DFT results

The (110) surface of Zr3HgO (Pm-3m) was studied in r2SCAN+rVV10, where its work function equals 3.35 eV.

Within DFT (r2SCAN), a (2-1-12)-oriented Mg2In7 surface (#162) is found to have a work function of 3.93 eV.